Compound, Space group, System, Functional, Remark, Formation enthalpy [eV per atom], experiment
Na2SiO3, "Cmc2_1, No. 36", -, DFT-PBEsol, -, -2.41, "formation enthalpy -1561.4 kJ/mol (single crystal, 298.15 K, solution calorimetry)"
InGa3Al2As4N2, "Cm, No. 8", -, SevenNet-0 (machine-learned potential), -, -0.25, -
In2SiGeO7, "Cm, No. 8", -, DFT (LDA), -, -2.30, -
CoPtSi2 (cobalt platinum silicide), "Pmc2_1, No. 26", -, DFT-r2SCAN, -, -0.59, -
MgCdSn2Si4O12, "C2, No. 5", -, r2SCAN+D3(BJ), doubtful: it includes the strain energy of another functional's geometry, -2.54, -
SnPbSi6C4Ge4, Pm, -, DFT-PBE, -, 0.41, -
Cs2PbCdBr6 (cesium lead cadmium bromide), "P4/mmm, No. 123", -, PET-OMat-S (machine-learned potential), -, -1.41, -
TiSe (titanium selenide), "Pnma, No. 62", -, DFT (LDA), doubtful: it includes the strain energy of another functional's geometry, -1.25, "TiSe (phase not stated): formation enthalpy -222 kJ/mol (298.15 K, provisional value, uncertainty 42 kJ/mol, phase homogeneity range uncertain, calorimetry)"
TlGaTeS, "R3m, No. 160", -, PBE+D3(BJ), -, -0.20, -
InGa4Al3Sb8 (indium gallium aluminum antimonide), "Pm, No. 6", -, DFT-PBEsol, -, -0.11, -
Si3Ge3N8, "R-3m, No. 166", -, revPBE+D3, doubtful: it includes the strain energy of another functional's geometry, -0.43, -
TiSn3S4TeSe3, "R3m, No. 160", -, PET-OMat-S (machine-learned potential), -, -0.50, -
Al5As3Sb2, "Cm, No. 8", -, LAK, doubtful: it includes the strain energy of another functional's geometry, -0.41, -
1T-TiSe2, -, -, optB86b-vdW, doubtful: it includes the strain energy of another functional's geometry, -1.15, -
TaNbS2Se2, "Cm, No. 8", "ultrathin sheet, 1-layer slab", PET-MAD-S 1.6 (machine-learned potential), doubtful: it includes the strain energy of another functional's geometry, -1.07, -
WMoSb2 (tungsten molybdenum antimonide), "P-6m2, No. 187", -, DFT-PBE, -, 0.48, -